Task: estimate the DFT-r2SCAN result for La2WCrC3 (Cm).
Answer: ρ × λ (worst axis) 48.1 ×10⁻¹⁶ Ω m²